Computed values

crystal, system, theory, remark, result
"HfSi(210) surface reaction CHCHCCHCH* → CHCHCCHC* + H* (Si-terminated slab, cell edges b < c < a)", -, harmonic transition-state theory on r2SCAN+rVV10//rev-vdW-DF2, the same calculation in rev-vdW-DF2 missed its lab check on barriers, "log10 of the forward rate constant in s⁻¹ (200 °C) 3.4; log10 of the forward rate constant in s⁻¹ (300 °C) 5.1; log10 of the forward rate constant in s⁻¹ (400 °C) 6.3; log10 of the backward rate constant in s⁻¹ (300 °C, per site at unit coverages) 6.0"
the reaction AlI3* → AlI2* + I* on Al/Sc-terminated Al3Sc(111) precovered with 2.5 Me-amd per nm², "2.03 nm² cell, Me-amd: N,N'-dimethylacetamidinate", RPBE//rev-vdW-DF2, an adsorbed state may be short-lived; it may split as it lands, activation barrier from the adsorbed reactant 0.19 eV
AlN(10-10) (clean surface), "C atom (in C4H12N2Sn; bonded to 3 H and N; C-N 1.47 Å; one of 2 alike) of reacted Sn(NMe2)4 (split into C4H12N2Sn (on Al and N), C2H6N (on Al and N) and C2H6N (on Al)), θ = 0.59 nm⁻²", HSE06 ΔSCF on r2SCAN+rVV10 geometries, "its lab check passed, but had no case like this; other products may be lower", "core-level C 1s binding energy (from the vacuum level of the adsorbate-free surface, calibrated to one measured line) 290.28 eV"
gaseous SF4, name: sulfur tetrafluoride, binary-encounter-Bethe (BEB) theory on G0W0 levels//ωB97X-D3(BJ), this method missed its lab check, peak total electron-impact ionization cross section 7.39 Å²
SiH4* → SiH3* + H* on Ru(0001) precovered with 11.8 F/nm², cell cross-section 1.02 nm^2, harmonic transition-state theory on RPBE//rev-vdW-DF2, "the barrier may be too high, as the path starts above the reactants' lowest state; the layer rearranges into a higher form than its reference, and a lower one may exist; a lower path, on which other bonds change too, may exist; the barrier may be too low, as DFT didn't follow the whole path; any barrier to entering the layer is left out", "log10 of the reaction probability per collision from the gas (300 °C, if the layer doesn't block it) -13.8"
reaction HI* → H* + I* on Rh(111) precovered with 1.9 (MeCp) per nm², cell cross-section 1.57 nm^2, RPBE//rev-vdW-DF2, "not checked against measurements; a bond is so stretched that an adsorbate may be little more than its pieces; includes a transfer of charge that depends on the cell, and is probably overstated", reaction energy (each species adsorbed separately) -1.84 eV
amorphous oxide of Ga and Zn in the atomic ratio 1:5, "Ga atom (neighbours O at 1.83, 1.84 and 1.86 Å; H at 1.60 Å; nearest metal Zn at 2.89 Å; 1.6 Å from the defect) at an O vacancy holding one H (charge +1; as H on metal; the missing O was bonded to 1 Ga and 3 Zn; nearest metals Ga at 1.8 Å, Zn at 2.0 Å, Zn at 2.5 Å, Zn at 2.7 Å and Ga at 3.2 Å)", LAK ΔSCF on r2SCAN geometries, "not checked against measurements; a learned potential made the glass; without the cell's charged background, about 0.2 eV higher per unit of positive charge", core-level Ga 2p binding-energy shift (relative to its element's mean in the defect-free film) 0.43 eV
gallium mononitride, "Mn replacing Ga neighboring a native N interstitial, charge +1, spin 2, about Cs symmetry, nucleus: Ga with 4 N at 1.94 to 1.96 Å, 3.17 Å from the atom with the most spin, mean of 2 alike", HSE06, a state with opposed spins is lower; not HSE06's ground state; the isotropic part lacks core polarization, isotropic ⁶⁹Ga hyperfine coupling a 14.2 MHz; axial ⁶⁹Ga hyperfine coupling b (A∥ = a + 2b) 1.15 MHz